{"compound": "In2PtSc", "space_group": "I4/mmm, No. 139", "system": "(100) face, 11.2 Å film", "method": "TM", "electron work function [eV]": 4.0}
{"compound": "NiCo2Ti2Si4", "space_group": "P-3m1, No. 164", "method": "HSE06", "density of electronic states g(E) within roughly 0.4 eV on either side of the Fermi level [states/eV per atom]": 0.326}
{"compound": "BaAu3Si", "space_group": "R3m", "system": "(11-20) surface, 16.9 Å film", "method": "HSE06", "remark": "doubtful: the cells may differ in a second way, such as a distortion that only some of them made, so their differences needn't come from the stated change", "electron work function [eV]": 4.2}
{"compound": "ordered Hf0.2Ti0.8C", "space_group": "C2/m, No. 12", "system": "neutral titanium-site vacancy (V_{Ti}) (site 2 of 2), 30-atom cell", "method": "LDA", "density of electronic states g(E) within roughly 0.4 eV on either side of the Fermi level [states/eV per atom]": 0.282}